Calculated properties

cinnabar-type mercuric selenide, Ge_Hg center, substitution level 1/12 by MACE-MPA-0 (machine-learned potential) (remark: doubtful: it includes the strain energy of another functional's geometry) -> ΔE_sub 0.11 eV
TaMoS4 (Pc, monoclinic), ultrathin sheet, 1L by HSE06+D3(BJ) (remark: doubtful: it includes the strain energy of another functional's geometry) -> formation enthalpy -1.01 eV/atom